DFT results

| Compound | Symmetry | Case | Theory | Remark | Result |
|---|---|---|---|---|---|
| titanium aluminide (TiAl) | No. 123 | free-standing (111) slab, 1.85 nm thick,, slab of 8 atomic layers, T = 300 K, current in the [112̄] direction, Miller indices based on the 4-atom cell | PBEsol on rescaled r2SCAN geometries | not checked against measurements; a lower magnetic state may have been missed; functionals differ widely on its moments | ballistic conductance per unit width 12.1 G₀/nm; area-normalized ballistic conductance 0.508 ×10¹⁵ S/m²; per-area ballistic conductance ratio (G/A)/(G/A)_bulk 0.605; conductivity ratio σ/σ_bulk assuming equal, constant relaxation times 0.356; percentage of ballistic conductance carried by majority-spin electrons 53 % |
| amorphous ternary oxide containing indium and gallium in a mole ratio of 1 to 1 | - | nearest metal to an H on metal at interstitial H (charge -1) | HSE06 ΔSCF on r2SCAN geometries | not checked against measurements; a learned potential made the glass; without the cell's charged background, about 0.2 eV higher per unit of positive charge; some sites include a lasting rearrangement of the glass; most sites probably have a lower form | In 3d CLS (min. of 12 In sites, site BE minus average In BE in the defect-free film) -0.84 eV; ΔBE(In 3d) relative to the In mean in the defect-free film (max of 12 In sites) 0.34 eV; mean core-level binding-energy shift ΔE_B of In 3d (4 sites bonded to 4 O and 1 H, zero at the In average of the defect-free film) -0.12 eV; mean core-level binding-energy shift ΔE_B of In 3d (6 sites bonded to 5 O and 1 H, zero at the In average of the defect-free film) -0.50 eV |
| sinoite (disilicon dinitride oxide) | - | bismuth replacing silicon (Bi_Si), energetically preferred configuration in each charge state | HSE06 | the supercell may bias an open shell's anisotropy; not checked against measurements | slope of the defect formation energy versus biaxial strain in the (001) plane (tensile positive) for charge state 0 -237 meV/%; slope of defect formation energy vs. axial tensile strain, uniaxial stress in the [100] direction, q = 0 -141 meV/% |
| amorphous ternary oxide containing indium and zinc in a mole ratio of 1 to 1 | - | In atom (bonded to 6 O; to 5 O without the defect; 3.94 Å from the defect) at interstitial H (charge -1; as a hydroxyl; nearest metals In at 2.6 Å, In at 2.7 Å, In at 3.2 Å, In at 3.2 Å and In at 3.4 Å) | HSE06 on r2SCAN geometries | such values missed their lab check, which had only other elements; a learned potential made the glass; it may ionize in a larger cell; metals trap two of the electrons, and in HSE06 such forms are almost never as stable as charge +1 | quadrupole coupling constant C_Q of ¹¹⁵In 124 MHz |
| iridium interstitial in amorphous ZnSnO₃ | - | in charge state -1, E_F = (E_VBM + E_CBM)/2, averaged over the most favourable site per cell | r²SCAN | not checked against measurements; a learned potential made the glass; charge or spin leaves the guest in some cells | E_sol vs. bulk Ir 3.57 eV; solution energy referenced to the isolated Ir atom -3.54 eV |
| tantalum disilicide (TaSi₂) | No. 180 | Pd solute, chemical-potential range limited by precipitation of the pure elements or by vacancies forming spontaneously, without other compounds as competing phases | PBEsol on r2SCAN geometries | not checked against measurements | equilibrium activation energy for diffusion by the interstitial mechanism, relative to its most stable site (Ta-rich limit) 4.55 eV; equilibrium activation energy for diffusion by the interstitial mechanism, relative to its most stable site (Si-rich limit) 4.38 eV |
| diffusion of the pair of substitutional P and a vacancy on Si sites along the (114)[1-10] symmetric tilt grain boundary in C11b MoSi2 | - | - | r²SCAN | not checked against measurements | E_m along [11̄0] 1.66 eV; E_m along [221̄] 2.80 eV; minimum migration barrier over directions, relative to the bulk value 0.80 eV; migration barrier in the easiest direction minus the bulk's, plus the segregation energy -1.19 eV |
| bare MgO(100) surface | - | surface Mg atom (bonded to 5 O, and to N of the adsorbate; 0.1 Å above the adsorbate-free surface's top heavy atom; one of 2 alike) beside intact adsorbed SiH2(NHtBu)2, adsorbate coverage of 0.71 per nm² | HSE06 ΔSCF on r2SCAN+rVV10 geometries | its lab check passed, but had no case like this | XPS chemical shift of Mg 2p3/2 from the substrate component 0.63 eV |
| oxygen vacancy with an added fluorine atom near the interface of orthorhombic Hf₀.₅Zr₀.₅O₂(100) deposited on amorphous SiO₂ | - | depth into orthorhombic Hf₀.₅Zr₀.₅O₂ from interface 1: 5.9 Å | HSE06 | one site in one model; not checked against measurements | dissociation energy for release of a free F atom, defect charge q = +1 in both initial and final states 6.91 eV; dissociation energy for release of a free F atom, defect charge q = 0 in both initial and final states 5.83 eV; binding energy (positive if bound) relative to a free F atom (Fermi level at the VBM of orthorhombic Hf0.5Zr0.5O2) 3.27 eV; binding energy (positive if bound) relative to a free F atom (Fermi level at mid-gap of orthorhombic Hf0.5Zr0.5O2) 6.06 eV; binding energy (positive if bound) relative to a free F atom (Fermi level at the CBM of orthorhombic Hf0.5Zr0.5O2) 4.89 eV |
| Se vacancy with added F near the interface of h-BN on monolayer WSe2 | - | within 1L WSe₂, 1.6 Å away from interface no. 1 | r2SCAN+rVV10 | one site in one model; one charge is only metastable; includes a wider rearrangement of the stack; the same calculation in HSE06 missed its lab check | defect level (-1/-2) above the valence band edge of monolayer WSe₂ 1.77 eV |
| scandium trialuminide (Al₃Sc) | No. 221 | randomly located boron interstitial defects (B_i), defect-to-lattice-site ratio 2.9:100, frozen ions, orientationally averaged | r2SCAN + Kubo-Greenwood on PBEsol geometries | not checked against measurements | residual (zero-temperature) resistivity 25.4 micro-ohm cm; ρ_res/c (c = defect concentration) 8.8 μΩ cm per % of sites |
| reconstructed C54 TiSi₂(001) slab with 3.8 Br per nm² adsorbed | - | surface area of 1.57 nm² per cell | r2SCAN+rVV10 | a rebuilt layer, which a real surface needn't reach; from a provisional projection | average ICOHP of intact back bonds to Si and Ti before modification, for surface Ti that bonds to 1 added Br -1.93 eV; post-modification mean ICOHP of intact back-bonds to Si and Ti at surface Ti sites with 1 added Br -1.63 eV |